Compound & Case & Method & Remark & Result \\
\hline
reactant complex of the gas-phase protolysis Co(tmeda)Cl2 + HCOOH → Co(tmeda)(HCOO)Cl + HCl & quartet; tmeda: tetramethylethylenediamine & ωB97X-D3(BJ) & - & entropy at 298 K and 1 bar relative to the separated reactants -167.1 J/(mol K); total Hirshfeld charge on the first reactant's atoms -0.03 e; net spin population on the first reactant's atoms 2.97 \\
gas-phase dissociation GaF3(thf)⁻ (in loosely held pieces) → GaF3⁻ + THF & thf: tetrahydrofuran & ωB97M-V//ωB97X-D3(BJ) & not checked against measurements & dissociation energy at 0 K 0.39 eV \\